First-principles data

transition-state theory on HSE06-D3(BJ)//r2SCAN+rVV10 gives the reaction SiHCl3(g) → SiCl3* + H* (dissociative adsorption) at the two atoms of one dimer (bare Ge and bare Ge) on otherwise H-covered Si(001)-2×1 (2.36 nm² cell) (remark: r2SCAN+rVV10 missed its lab check on barriers) a log10 k (s⁻¹) for barrier crossing from the adsorbed state, 800 °C of 9.3 and a log10 k (s⁻¹) for barrier crossing from the adsorbed state, 1000 °C of 9.7.

ωB97M-V//ωB97X-D3(BJ) gives the reactant complex of the gas-phase protolysis MoCp(CO)2(NO) + HCOOH → Mo(HCOO)(CO)2(NO) + CpH (singlet) (remark: not checked against measurements) an enthalpy change from the free reactants at 298 K of -28.6 kJ mol⁻¹.

r2SCAN (VASP) gives As-site Ge at the (111) ESF in GaAs (space group F-43m) (q = -1, with respect to the same defect in the bulk on the polar fault's low-energy side) (remark: not checked against measurements; uncertain by about 0.005 eV from the potential step across the fault) a relative energy of the site with local cubic stacking 1.2 Å from the fault midplane on the cation-face side of 0.010 eV, a segregation energy E_seg (negative if favourable) in locally hexagonal stacking, 2.0 Å from the fault centre on the anion-face side of 0.016 eV, a site energy ΔE in a hexagonal (h) stacking environment, 4.5 Å from the centre of the planar defect towards the cation-terminated face of 0.017 eV, a site energy at 5.3 Å from the fault center toward the anion face (cubic stacking) of 0.008 eV and a site energy at 8.6 Å from the fault center toward the anion face (cubic stacking) of 0.000 eV.

PBEsol on rescaled r2SCAN geometries gives a freestanding nanowire (growth direction [110], diameter 1.34 nm) of Nb (space group Im-3m) (36-atom repeat unit) (remark: not checked against measurements) an energy per atom relative to the bulk crystal at 0 K of 0.866 eV atom⁻¹ and a surface excess energy based on nominal area at 0 K of 2.59 J m⁻².